{"compound": "Ti₂CoNiSi₂(100) surface", "space_group": "Pmn2₁", "system": "3.7 Å thin film", "method": "DFT-PBE", "surface formation energy [J/m²]": 2.27}
{"compound": "HfVN2", "space_group": "P-6m2", "system": "(11-20) surface, 5.3 Å film", "method": "DFT (LDA)", "remark": "doubtful: it includes the strain energy of another functional's geometry", "surface formation energy [J/m²]": 1.82}
{"compound": "beta-MoB", "space_group": "Cmcm", "system": "(001) surface, 9.2 Å film", "method": "WC", "remark": "doubtful: it includes the strain energy of another functional's geometry", "surface formation energy [J/m²]": 3.79}
{"compound": "Ga₅N₂P₂As(112̄0) surface", "space_group": "R3m", "system": "5.4 Å thin film", "method": "PET-OMAD-S (machine-learned potential)", "surface formation energy [J/m²]": 0.65}
{"compound": "ordered In₀.₅Al₀.₅N(112̄0) surface", "space_group": "R3̄m", "system": "9.2 Å thin film", "method": "optB88-vdW", "remark": "doubtful: it includes the strain energy of another functional's geometry", "surface formation energy [J/m²]": 1.89}
{"compound": "hexagonal close-packed Pd(101̄0) surface", "system": "9.6 Å thin film", "method": "BLYP", "surface formation energy [J/m²]": 0.90, "experiment": "Pd (fcc, Fm-3m): mean surface energy 2.1 J/m²"}
{"compound": "NiAl(001) surface", "space_group": "P2₁3", "system": "11.6 Å thin film", "method": "EAM (force field)", "surface formation energy [J/m²]": 1.82}
{"compound": "Nb₂C(101̄0) surface", "space_group": "P3̄m1", "system": "5.4 Å thin film", "method": "revPBE", "remark": "doubtful: it includes the strain energy of another functional's geometry", "surface formation energy [J/m²]": 2.98}
{"compound": "Pt2Mo-type MoNi2", "space_group": "Immm", "system": "(110) surface, 10.5 Å film", "method": "DFT (LDA)", "remark": "doubtful: it includes the strain energy of another functional's geometry", "surface formation energy [J/m²]": 2.76}
{"compound": "gamma′-TiNi₃(111) surface", "system": "8.2 Å thin film", "method": "MEAM (force field)", "surface formation energy [J/m²]": 2.10}
{"compound": "TiO₂-II(001) surface", "system": "7.3 Å thin film", "method": "DFT-PBEsol", "surface formation energy [J/m²]": 1.33, "experiment": "TiO2 (rutile, P42/mnm): mean surface energy 2.2 J/m² (calorimetry)"}
{"compound": "Cu2ZnPbS4", "space_group": "I-4", "system": "(100) surface, 8.3 Å film", "method": "revPBE+D3(BJ)", "remark": "doubtful: it includes the strain energy of another functional's geometry", "surface formation energy [J/m²]": 0.72}